Computed values

Ga3Al3TeSe2S3 (P31m), +1% biaxial strain in the (0001) plane
functional: r²SCAN+D3(BJ)
strain component in the direction normal to (0001): -0.741 %

Pd2CuIn (P4/mmm)
functional: WC
mean density of states in a window of roughly ±0.2 eV centred on E_F: 0.231 states/eV per atom
mean carrier speed at the Fermi energy: 6.245 10⁵ m/s

PdPt3Te4 (C2/m)
functional: rev-vdW-DF2
mean density of states in a window of roughly ±0.2 eV centred on E_F: 0.548 states/eV per atom

Ca3GeF2 (Cmcm)
functional: DFT (r2SCAN)
volumetric mass density: 2.976 g/cc
average nearest-neighbor distance: 2.430 angstrom
lattice parameter along the a axis: 8.766 angstrom
cell parameter along the b axis: 11.68 angstrom
lattice parameter c: 5.034 angstrom
average distance from the Ge site to its 8 nearest neighbors: 3.261 angstrom

BaCaCdP2 (Cmc21)
functional: DFT (PBEsol)
CBM effective mass: 0.35 mₑ

AuPt2Zn (I-4m2), under biaxial strain of -1% in the (001) plane
functional: DFT (r2SCAN)
strain component in the direction normal to (001): 1.534 %

B2 IrAl (Pm-3m), -2.25% uniaxial strain along [001]
functional: DFT (PBEsol)
remark: without LO-TO splitting
highest phonon wavenumber at q = 0 (without LO–TO splitting): 301 1/cm

KZn4P3 (R-3m)
functional: hybrid DFT (HSE06)
calculated band-gap energy: 1.20 eV

SrSF6 (C2/m)
functional: SG4
CBM effective mass: 1.35 mₑ

Al3Ga5P3As4Sb (Pm)
functional: DFT (PBEsol)
compression modulus: 72 GPa

LiCuGa2Se2S2 (C2), under biaxial strain of -1.2% in the (010) plane
functional: hybrid DFT (HSE06)
calculated band-gap energy: 2.55 eV

L10 CdPt
functional: DFT (r2SCAN)
remark: doubtful
maximum phonon frequency at Γ (simulation cell): 168.1 1/cm